First-principles data

crystal; symmetry; case; functional; remark; substitution energy [eV]
Zn2MnPN4; Fmm2, No. 42; Al on the Zn site, 1 of 8 replaced; DFT-LDA; doubtful: it includes the strain energy of another functional's geometry; -2.49
Sr4Ag; R-3m, No. 166; Pd on the Ag site, 1 of 7 replaced; DFT (PBEsol); -; -1.03
Ag8Sn3; C2/m, No. 12; Al on the Sn site (next to 11 Ag and 1 Sn), 1 of 9 replaced; vdW-DF; doubtful: it includes the strain energy of another functional's geometry; -0.26
ZnSiO3 ilmenite; -; Sb on the Zn site, 1 of 8 replaced; PBEsol+D3; doubtful: it includes the strain energy of another functional's geometry; 5.80
Sc3NO3; P21/m, No. 11; H on the O site (site 3 of 3), 1 of 12 replaced; r2SCAN meta-GGA; -; 5.67
Rh3Co; P63/mmc; Pt substituting for Rh, 1 in 18; r2SCAN meta-GGA; doubtful: two programs disagree under PBEsol; -0.20
PtPdCuSn; I-4m2; Co substituting for Pt, 1 in 8; r2SCAN+rVV10; doubtful: it includes the strain energy of another functional's geometry; 1.31
PdIn; Pm-3m, No. 221; Be on the Pd site, 1 of 16 replaced; DFT (PBEsol); doubtful; 2.22
K2ZnGe2O6; C2221; Al substituting for Zn, 1 in 4; DFT (PBEsol); -; -2.25
ZrNi5Si; P4/mmm; Pt substituting for Ni (12-fold site), 1 in 20; r2SCAN meta-GGA; -; -0.95
Hg3Zn4Te7; Cm, No. 8; Al on the Zn site (site 1 of 4), 1 of 12 replaced; HSE06 hybrid DFT; doubtful: it includes the strain energy of another functional's geometry; 1.20
Yb3Pt4; R-3; Pd substituting for Pt (site 1 of 3), 1 in 16; HSE06 hybrid DFT; doubtful: it includes the strain energy of another functional's geometry; 0.18